Crystal  Symmetry  Case  Method  Remark  Result
cubic nickel  Fm-3m  1/2⟨110⟩ edge dislocation with an N interstitial, slip vector 1/2⟨110⟩ on (111), line sense along ⟨112⟩, one defect per 8.7 Å of dislocation length  RPBE  -  distance from N to its nearest atom (at the core) 1.85 Å; Löwdin charge of N (at the core) -0.93 e; distance of its best site from the core's centre 4.6 Å; excess Voronoi volume of its best site in the clean core 5.3 %
Cu  Fm-3m  interstitial N at the 1/2⟨110⟩ edge dislocation, Burgers vector 1/2⟨110⟩, line along ⟨112⟩, glide plane (111), one defect per 8.7 Å of line  DFT-PBEsol  -  distance from N to its nearest atom (in the bulk) 1.9 Å; Löwdin charge of N (in the bulk) -1.28 e
cubic silicon carbide  F-43m  N substituting for C at the C-core Lomer edge dislocation, Burgers vector 1/2⟨110⟩, line along ⟨110⟩, glide plane (001), core structure: 5/7 ring, one defect per 12.3 Å of line  DFT-r2SCAN  the crystal between the cell's cores is strongly sheared  distance from N to its nearest atom (at the core, charge +1) 1.79 Å; Löwdin charge of N (at the core, charge +1) -0.89 e; distance of its best site from the core's centre (charge +1) 2.7 Å; excess Voronoi volume of its best site in the clean core (charge +1) -13.3 %
Mo  Im-3m  interstitial N at the 1/2⟨111⟩ edge dislocation, Burgers vector 1/2⟨111⟩, line along ⟨112⟩, glide plane (110), one defect per 7.7 Å of line  DFT-PBEsol  -  distance from N to its nearest atom (in the bulk) 1.94 Å; Löwdin charge of N (in the bulk) -0.63 e
cubic aluminum arsenide  F-43m  N_As at the (110) APB, laterally displaced from the ideal structure, net charge 0 e (e > 0)  DFT-r2SCAN  -  distance from N to its nearest atom (on the site nearest the fault plane) 1.997 Å; distance from N to its nearest atom (far from the fault) 2.022 Å; relaxation volume (far from the fault) -34.0 Å³
cubic silicon  Fd-3m  N substituting for Si at the Lomer dislocation, Burgers vector 1/2⟨110⟩, line along ⟨110⟩, glide plane (001), core structure: 5/7 ring, one defect per 15.4 Å of line  DFT-r2SCAN  the crystal between the cell's cores is strongly sheared  distance from N to its nearest atom (at the core, charge +1) 1.91 Å; Löwdin charge of N (at the core, charge +1) -0.77 e; distance of its best site from the core's centre (charge +1) 4.0 Å; excess Voronoi volume of its best site in the clean core (charge +1) -10.9 %